Task: estimate the transition-state theory on RPBE with r2SCAN+rVV10's prefactor result for one adsorbed Sb atom on an Cu(110) substrate (remark: the same calculation in r2SCAN+rVV10 missed its lab check on barriers).
Answer: rate per path of hopping in the second easiest direction (25 °C) 2.4e-10 s⁻¹, rate per path of hopping in the second easiest direction (100 °C) 6.3e-06 s⁻¹, rate per path of hopping in the second easiest direction (250 °C) 0.67 s⁻¹ and rate per path of hopping in the second easiest direction (400 °C) 410 s⁻¹